Simulation summary

polar orthorhombic (Pca21) ZrO2 with Y on 12.5% of the cation sites and Nb on 12.5% of the cation sites, stress-free, one quasi-random Zr24Y4Nb4O64 cell
functional: LDA
orientationally averaged static dielectric constant, clamped cell: 26.4
static dielectric tensor component ε_11 at fixed strain, with 1 along the long axis a: 22.7
static dielectric constant along b at fixed strain: 28.8
ε_c at fixed strain (static, polar axis): 27.8

zinc-blende AlAs [F-43m], Sn on As's site, charge -1, no free-carrier scattering, 1e20 defects/cm³
functional: PBEsol (partly with r2SCAN force constants) + T-matrix and Boltzmann transport
remark: the same calculation in r2SCAN missed its lab check on dopants that give free carriers
κ_L (300 K, defect mass perturbation only): 50.4 W m⁻¹ K⁻¹

the gas-phase reaction Zr(NH2)2(NMe2)2 → Zr(NH2)2(NMe2) + NMe2
functional: r2SCAN-D4//PBE0-D3(BJ)
remark: not checked against measurements
bond strength as the dissociation enthalpy at T = 298 K: 335.8 kJ/mol

an isolated pair of neutral S and Mo atoms, lowest electronic state found, spin-unrestricted
functional: scalar-relativistic r2SCAN
⟨S²⟩(R = 1.8 Å): 6.03
⟨S²⟩(R = 2 Å): 6.08

cubic germanium (Ge) [Fd-3m, No. 227], Al solute atom at an Ge lattice site, coherent TB on (111),, q = 0, incl. its charge carrier as under heavy doping, this site minus the bulk site
functional: HSE06 on r2SCAN geometries (VASP)
remark: not checked against measurements; the cell has little or no gap
E_site at d = 1.2 Å from the fault center (hexagonal layer): -0.012 eV
E_seg (cubic stacking, 2.1 Å from the fault midplane): -0.010 eV

amorphous In-Ga-Zn oxide (In:Ga:Zn = 3:1:2), In atom (bonded to 4 O; 3.01 Å from the defect) at interstitial H (charge +1; as a hydroxyl; nearest metals Ga at 2.4 Å, In at 2.6 Å, In at 2.6 Å, Zn at 2.7 Å and In at 2.8 Å)
functional: HSE06 on r2SCAN geometries
remark: such values missed their lab check, which had only other elements; a learned potential made the glass
¹¹⁵In quadrupole coupling C_Q (eQV_zz/h): 232 MHz

V_O defect in amorphous In-Ga-Zn oxide, In/Ga/Zn = 1/3/6, site mean
functional: HSE06 + transition-state theory with r2SCAN prefactors
remark: a learned potential made the glass; not checked against measurements
log10 rate constant (s⁻¹) at 100 °C for the lowest-barrier vacancy migration step, q = +2: 3.4
log10 rate constant (s⁻¹) at 250 °C for the lowest-barrier vacancy migration step, q = +2: 6.2
log10 rate constant (s⁻¹) at 400 °C for the lowest-barrier vacancy migration step, q = +2: 7.7

H3O⁺-mediated Si–C bond hydrolysis in SiF3–CH3 (low-k SiCOH cluster model) in aqueous solution, 1 further explicit water, etchant at 1 mol/L, associative path
functional: r2SCAN-D4/SMD//B3LYP-D4
remark: this method missed its lab check; no saddle was found, so a constrained structure stands in for it; in ωB97M-V/SMD it lies below a neighboring minimum, so is no barrier from that side; with so few waters the separated reactants lie too high, so the etchant seems too reactive
Gibbs free energy of the first transition state (Si-O bond formation) relative to the separated reactants at 25 °C: 81.7 kJ/mol